Calculated properties

Q: What does RPBE ΔSCF on r²SCAN+rVV10 geometries give for a Ti atom (bonded to 4 Br, and to 2 Si and 2 Ti of the surface) of intact adsorbed TiBr4 on bare C54-TiSi2(001) (coverage 0.64 per nm²) (remark: its lab check passed, but had no case like this; the thin slab distorts; the surface is metastable, as it has a lower form; partly dissociated, with a bond stretched by over 18%; less sure for a transition metal in a compound)?
A: The ΔE_B(Ti 2p3/2) relative to the substrate line is 0.93 eV.

Q: What does optB86b-vdW on r²SCAN geometries give for Sn_Ni in cubic Ni₃Si (Pm3̄m, #221) (remark: not checked against measurements)?
A: The solution energy of Sn relative to bulk Sn and bulk Ni is 1.85 eV.

Q: What does r²SCAN ΔSCF on r²SCAN+rVV10 geometries give for an O atom (bonded to C and Si; one of 2 alike) of intact adsorbed (3-aminopropyl)triethoxysilane on a-Al₂O₃ with OH coverage of 7.2 nm⁻² (surface concentration Γ = 0.45 nm⁻²) (remark: not checked against measurements; one small patch, and a learned potential made the glass; the surface is metastable, as it has a lower form)?
A: The core-level O 1s binding-energy shift (relative to O bonded to C and Si in gaseous APTES) is 0.00 eV, the initial-state part of the O 1s shift (relative to O bonded to C and Si in gaseous APTES) is 0.69 eV and the final-state (screening) part of the O 1s shift (relative to O bonded to C and Si in gaseous APTES) is -0.69 eV.

Q: What does harmonic transition-state theory on RPBE//rev-vdW-DF2 give for CH₃CH₂OH* → CH₃CHOH* + H* on Rh(111) at a MeCp precoverage of 1.9 nm⁻² (slab cell with a surface area of 1.57 nm²) (remark: the reactant is unbound in this method, so this means little)?
A: The log10 of the forward rate constant in s⁻¹ at 200 °C is 6.0, the log10 of the forward rate constant in s⁻¹ at 300 °C is 7.3 and the log10 of the forward rate constant in s⁻¹ at 400 °C is 8.2.

Task: estimate the r²SCAN+rVV10 result for Ge(111):H (1 ML H on the top Ge atoms) after adsorption of 0.8 O per nm² (1.25 nm² slab cell) (remark: this method missed its lab check on level shifts).
Answer: surface-modification-induced change in vacuum level relative to the electrostatic potential at the slab center 0.07 eV

Q: What does r²SCAN molecular dynamics give for the recoil ejection of TiH from the surface of initially bare TiN(100), then modified (added H: 1.4 per nm²) (kick along the outward normal to the group TiH as a whole, which has 5 Ti-N bonds to the surface and whose Ti lies 1.75 Å below the highest atom, 0.71 nm² cell at 0 K, one trajectory after a recoil of 8.95 eV)?
A: The peak restoring force on the TiH group is 4.80 eV/Å, the vertical displacement of TiH at maximum force is 1.41 Å, the ejection angle from the surface normal as the TiH clears the surface is 9 deg, the in-plane centre-of-mass kinetic energy of the TiH group as it comes free is 0.01 eV, the rovibrational kinetic energy of TiH as it clears the surface is 0.01 eV and the substrate kinetic energy as TiH escapes from the surface is 0.63 eV.

Task: estimate the PBE0-D3(BJ)//ωB97X-D3(BJ) result for the gas-phase dissociative ionization e⁻ + CrO2(OH)(OtBu) → CrO2(OH)⁺ + OtBu + 2 e⁻ (remark: not checked against measurements).
Answer: reaction threshold energy from thermochemistry at 0 K 13.37 eV

Q: What does hybrid DFT (HSE06) give for V_N near the Si₃N₄/GaN(11̄00) interface (3.5 Å deep in the a-Si₃N₄ layer measured from interface 2, bonded to 3 Si) (remark: one site in one model; the defect moves or rebonds away from this site; this method missed its lab check)?
A: The ε(+1/-1) − E_VBM, GaN is 3.18 eV, the depth of the (+1/-1) level below the GaN conduction band minimum is 0.03 eV, the E_t − E_v (+1/-1), a-Si₃N₄ is 2.23 eV and the trap depth below the conduction band of amorphous Si₃N₄, +1/-1 transition is 2.21 eV.

Task: estimate the DFT (r2SCAN) result for an O atom (bonded to 1 In and 3 Ga; 3.23 Å from the defect) at interstitial H (charge +1; as a hydroxyl; nearest metals In at 2.6 Å, Ga at 2.6 Å, Ga at 2.7 Å, In at 2.9 Å and In at 2.9 Å) in amorphous In-Ga-O with In:Ga = 3:1 (remark: not checked against measurements; a learned potential made the glass; without the cell's charged background, about 0.2 eV higher per unit of positive charge; with the core hole its sign may differ).
Answer: O 1s XPS binding energy shift (initial-state approximation) referenced to the mean of all O sites in the defect-free film 0.43 eV and O 1s BE shift (initial state only, same atom, defective minus pristine) 0.47 eV

Q: What does hybrid DFT (HSE06) give for Kᵢ in luzonite Ga₃AlAs₄ (P4̄3m, #215) (alloy with an ordered atomic arrangement) (remark: the carriers may be the host's own; a lower state may be missing; a further charge may be stable; this method missed its lab check)?
A: The only stable charge state is 1 e.

Q: What does HSE06 ΔSCF give for a C atom (bonded to 1 P at 1.82 Å and 3 Si at 1.89 to 1.98 Å; bonded to the added P; 1.3 Å into the 4H-SiC from the interface at the Si face (0001) of 4H-SiC) at a Si dangling bond (backed by three C) with P in place of the Si (charge +1; spin moment 1 μB; 0.9 Å into the 4H-SiC from the interface at the Si face (0001) of 4H-SiC) in a stack of SiO₂ on polar 4H-SiC surfaces (remark: atoms' shifts narrowly missed their lab check; one small model of the interface; the mean of any spin-split line)?
A: The C 1s CLS vs. the same atom with the defect absent is 1.47 eV.

Task: estimate the DFT (r2SCAN) result for an O atom (bonded to 2 Ga and 1 Zn; 3.97 Å from the defect) at interstitial H (charge -1; as a hydroxyl; nearest metals Ga at 2.4 Å, Ga at 2.5 Å, In at 3.1 Å, Ga at 3.3 Å and Ga at 3.3 Å) in amorphous In-Ga-Zn oxide (In:Ga:Zn = 1:2:1) (remark: not checked against measurements; a learned potential made the glass; metals trap two of the electrons, and in HSE06 such forms are almost never as stable as charge +1; includes a lasting rearrangement of the glass; without the cell's charged background, about 0.2 eV higher per unit of positive charge; with the core hole its sign may differ).
Answer: O 1s XPS binding energy shift (initial-state approximation) referenced to the mean of all O sites in the defect-free film -0.16 eV and O 1s BE shift (initial state only, same atom, defective minus pristine) -0.02 eV

Q: What does DFT (r2SCAN) give for the B_Mg–Sc_Mg complex in MgO (net charge 0 e)?
A: The Q_O (Bader, single atom at r = 3.5 Å from the defect centre) is -1.64 e, the Q_Mg (Bader, single atom at r = 3.6 Å from the defect centre) is 1.66 e, the Q_O (Bader, single atom at r = 3.6 Å from the defect centre) is -1.64 e and the q_Bader(Mg) averaged over 2 atoms 3.7 Å from the defect center is 1.67 e.

Q: What does r²SCAN with a full core hole give for an O atom (neighbours Ga at 2.03 Å (which has 6 O), Ga at 2.03 Å (5 O), In at 2.21 Å (6 O), In at 2.21 Å (6 O)) in amorphous In-Ga oxide (In:Ga = 2:1) (defect-free, quenched sample 2, 1 eV broadening, energy scale calibrated to ZnO's measured peak) (remark: not checked against measurements; a learned potential made the glass)?
A: The O K-edge XAS peak cross-section (1st of 3 peaks) is 1.14 Mb, the O K-edge absorption cross section at the 2nd of 3 peaks is 0.95 Mb and the σ_abs at the 3rd of 3 O K-edge peaks is 0.77 Mb.

Task: estimate the rev-vdW-DF2 result for the dissociation of adsorbed RhCl(CO)₂ into adsorbed RhCl(CO) and CO on mixed Al/Rh-terminated RhAl(110) precovered with 15.8 aluminum atoms per nm² (slab cell with a surface area of 1.01 nm²) (remark: the barrier may be far too high, as the path may not begin at the reactant's lowest pose; the saddle has no imaginary mode on a rigid slab; the surface itself rearranges).
Answer: rhodium-carbon distance in the activated complex (bond being broken) 2.76 Å and zero-point vibrational energy correction to the forward reaction barrier -0.03 eV

Task: estimate the G0W0@ωB97X-D3(BJ)//ωB97X-D3(BJ) result for gaseous SeI4 (name: selenium tetraiodide) (remark: not checked against measurements).
Answer: binding energy of occupied level 11 counted down from the HOMO, degenerate levels counted once 20.5 eV, binding energy of occupied level 12 counted down from the HOMO, degenerate levels counted once 21.1 eV, binding energy of occupied level 13 counted down from the HOMO, degenerate levels counted once 22.5 eV and binding energy of occupied level 14 counted down from the HOMO, degenerate levels counted once 25.6 eV